MACE-MPA-0 (machine-learned potential) run on trigonal ScAu2CrO4 [P-3m1, No. 164] finished: B_0 = 129 GPa
revPBE run on cubic Fe [Fm-3m, No. 225] (remark: doubtful) finished: B_0 = 271 GPa; vs lab value: Fe (Im-3m): bulk modulus = 170 GPa (isothermal)